Simulation summary

At the DFT (PBEsol) level, Cs2PbCl2At2 in I4/mmm shows a lowest optical-branch frequency at the BZ center (negative for an imaginary mode) of 19.37 cm^-1, a mean high-frequency relative permittivity of 4.131 and a polarization-averaged long-wavelength refractive index of 2.033.

At the DFT (PBEsol) level, MnAlF5 in Immm (+0.8% biaxial strain in the (100) plane) shows a lowest optical-branch frequency at the BZ center (negative for an imaginary mode) of 57.91 cm^-1.

At the DFT (PBEsol) level, SnSi5 in I-4m2 (+1.2% uniaxial strain along [110]) shows a lowest optical-branch frequency at the BZ center (negative for an imaginary mode) of 80.01 cm^-1, a mean phonon thermal conductivity κph at a temperature of 300 K of 37.52 W m⁻¹ K⁻¹, an in-plane (⊥ c) lattice thermal conductivity at 300 K of 44.06 W m⁻¹ K⁻¹ and an orientation-averaged phonon thermal conductivity at 300 K for isotopically pure material of 40.54 W m⁻¹ K⁻¹.

According to hybrid DFT (HSE06), BaBi2Al2O7 in R32 (+1.5% biaxial strain in the (0001) plane, other dimensions held) has a lowest optical-branch frequency at the BZ center (negative for an imaginary mode) of 34.84 cm^-1.

At the hybrid DFT (HSE06) level, Hf2N (hafnium nitride) in Pnnm shows a lowest optical-branch frequency at the BZ center (negative for an imaginary mode) of 68.87 cm^-1.

At the DFT (r2SCAN) level, Na2Ga2O2SSe in Pm ((001) plane strained biaxially by +1%) shows a lowest optical-branch frequency at the BZ center (negative for an imaginary mode) of 76.48 cm^-1, a mean high-frequency relative permittivity of 3.712 and a polarization-averaged long-wavelength refractive index of 1.927.

According to DFT (PBEsol), C40 VSi2 (+1.5% [11-20]/[1-100] shear strain) has a lowest optical-branch frequency at the BZ center (negative for an imaginary mode) of 156.3 cm^-1.

According to PET-OMAD-S (machine-learned potential), B2 NiAl in Pm-3m (+4.5% shear strain between [001] and [110]) has a lowest optical-branch frequency at the BZ center (negative for an imaginary mode) of 267.4 cm^-1.